At the r2SCAN meta-GGA level, GaY4S3 [I4/mmm] shows an elastic stiffness C11 of 204 GPa, an elastic stiffness C12 of 26.7 GPa, an elastic stiffness C13 of 24.8 GPa, an elastic stiffness C33 of 197 GPa, an elastic stiffness C44 of 40.0 GPa and an elastic stiffness C66 of 41.6 GPa.